r2SCAN+rVV10 gives initially bare anatase TiO2(101), after replacing 5.2 O per nm² by S (1.16 nm² cell) (remark: from a provisional projection) a mean ICOHP of the intact back bonds to O before the modification (surface Ti bonded to 1 S of the added atoms) of -4.08 eV and a mean ICOHP of the intact back bonds to O after the modification (surface Ti bonded to 1 S of the added atoms) of -4.24 eV.

rev-vdW-DF2 with HSE06 band edges gives Ge incorporated on the In sublattice in bixbyite In₂O₃ (on the 8a site with 6 O neighbours at a mean 2.18 Å, with the pure elements as reservoirs) (remark: not checked against measurements) a formation energy with Fermi level in mid gap of -1.12 eV and a most stable charge with Fermi level in mid gap of 1 e.

r2SCAN+rVV10 gives the reaction MoO2Cl2 → MoCl* + O* + O* + Cl* (in which further bonds part too) on clean (110) surface of tungsten (1.13 nm² cell) (remark: this method missed its lab check on barriers; a higher saddle may lie on the way; a lower path may exist; other bonds change too) a transition-state energy (relative to the separated reactants) of -5.03 eV and a largest barrier from a minimum on the path itself of 0.30 eV.

PBE0-D3(BJ)//ωB97X-D3(BJ) gives the gas-phase ion-pair formation e⁻ + GeF2Br2 → GeFBr2⁺ + F⁻ + e⁻ (remark: not checked against measurements) a thermochemical threshold energy at 0 K of 10.24 eV.